DFT results

ordered Cd0.6Zn0.4Se0.2Te0.8 (I-4m2) by HSE06 hybrid DFT => cell parameter a 4.455 Å, c 31.62 Å, crystal density 5.594 g/cc, ⟨d_NN⟩ 2.710 Å, shortest interatomic distance d_min 2.563 Å
YRh4Ga6 (P-6m2) by r2SCAN meta-GGA => cell parameter a 7.322 Å, c 3.819 Å
Au7AgIn6Sn2 (Pmm2) by DFT (PBEsol) => cell parameter a 3.640 Å, cell parameter along the b axis 8.651 Å, c 10.50 Å
Hf3Co2Ni4Si6 (C2/m), zinc on the nickel site (site 1 of 2), 1 of 12 replaced by r2SCAN meta-GGA => cell parameter a 10.40 Å, cell parameter along the b axis 3.714 Å, c 11.15 Å, mean distance between the dopant and its 4 nearest neighbours 2.348 Å, volume change per atom 0.568 %
Au3Ag3Ga (P63/m) by r2SCAN meta-GGA => cell parameter a 7.635 Å, c 4.762 Å
ordered In0.5Al0.5As0.375Sb0.625 (Fmm2) by r2SCAN meta-GGA => cell parameter a 8.706 Å, cell parameter along the b axis 8.772 Å, c 24.75 Å
BaMgAg2V2O8 (P-3), Sn substituting for V, 1 in 6 by r2SCAN meta-GGA => cell parameter a 5.545 Å, c 7.222 Å, mean distance between the dopant and its 4 nearest neighbours 1.943 Å, volume change per atom 1.399 %
ZnNa2SiSe4 (Fmm2) by DFT (PBEsol) => cell parameter a 7.783 Å, cell parameter along the b axis 7.787 Å, c 13.65 Å, crystal density 3.654 g/cc, ⟨d_NN⟩ 2.446 Å, mean bond length at the Zn site for 4-fold coordination 2.480 Å